Q: What does AM05 give for orthorhombic Hg5Se4Te (Immm) (remark: doubtful)?
A: The DOS near EF (about ±0.2 eV) is 0.512 states/eV per atom.

Q: What does DFT (r2SCAN) give for hexagonal Hf4C2GeZn (P-6m2)?
A: The DOS near EF (about ±0.2 eV) is 0.375 states/eV per atom.

Q: What does MGGAC give for tetragonal FeSnAl (I4mm)?
A: The DOS near EF (about ±0.2 eV) is 0.169 states/eV per atom, the average electron speed at the Fermi level is 6.492 10⁵ m/s, the spin polarisation near the Fermi level is 93.72 % and the largest on-site spin moment is 1.423 Bohr magnetons.

Q: What does DFT (r2SCAN) give for monoclinic HfNi3Si4 (Pm) (-4.5% biaxial strain in the (010) plane)?
A: The DOS near EF (about ±0.2 eV) is 0.443 states/eV per atom, the elastic strain energy is 48.54 meV per atom and the average in-plane stress (tensile positive) is -12.48 GPa.

Task: estimate the DFT (r2SCAN) result for tetragonal ScPd5Sb (P4/mmm).
Answer: DOS near EF (about ±0.2 eV) 0.208 states/eV per atom

Q: What does DFT (PBEsol) give for monoclinic Co3Ni3Cu (Cm)?
A: The DOS near EF (about ±0.2 eV) is 1.055 states/eV per atom, the spin polarisation near the Fermi level is -69.68 % and the largest on-site spin moment is 1.688 Bohr magnetons.

Task: estimate the r2SCAN+rVV10 result for SiMnSe4 (C2/m) (+1% biaxial strain in the (100) plane, other dimensions held).
Answer: DOS near EF (about ±0.2 eV) 0.124 states/eV per atom, spin polarisation near the Fermi level 25.78 %, largest on-site spin moment 3.293 Bohr magnetons, elastic strain energy 2.057 meV per atom and average in-plane stress (tensile positive) 1.517 GPa

Task: estimate the optB88-vdW result for rhombohedral In4NAs2Sb (R3m) (-2% uniaxial strain along [0001]).
Answer: DOS near EF (about ±0.2 eV) 0.121 states/eV per atom